First-principles data

Compound & System & Theory & Remark & Energy cost of releasing the etch product from the surface into the gas phase [eV] \\
\hline
amorphous AlF3 & reaction Al(Me2amd)* + 2 F* → Al vacancy + AlF2(Me2amd)(g) (Me2amd = N,N'-dimethylacetamidinate) at a top Al atom (originally bonded to 5 F), 1.39 nm² cell & HSE06-D3(BJ)//r²SCAN+rVV10 & not checked against measurements; one site of one small amorphous model & 3.51 \\
(0001) surface of fluorinated α-Al$_{2}$O$_{3}$, 15.3 F atoms/nm² & reaction Al(CF3COO)* + 2 F* → Al vacancy + AlF2(CF3COO)(g) at a top Al atom (originally bonded to 3 O and 3 F), surface unit cell of 1.37 nm² & ωB97M-V//r²SCAN+rVV10 & not checked against measurements & 3.72 \\
HfF$_{4}$(100) & reaction Hf(CF3COO)* + 3 F* → Hf vacancy + HfF3(CF3COO)(g) at a top Hf atom (originally bonded to 6 F), surface unit cell of 1.52 nm² & rev-vdW-DF2//r²SCAN+rVV10 & not checked against measurements & 3.02 \\
fluorinated monoclinic HfO2(-111), with 18.3 F per nm² & reaction Hf(Me2amd)* + 3 F* → Hf vacancy + HfF3(Me2amd)(g) (Me2amd = N,N'-dimethylacetamidinate) at a top Hf atom (originally bonded to already come out onto the surface, 6.3 Å from its site, and has 6 F), in a rebuilt form of the surface, 1.31 nm² cell & ωB97M-V//r²SCAN+rVV10 & not checked against measurements; the surface has many rebuilt forms, and lower ones may exist; the surface is metastable, as it has a lower form & 3.11 \\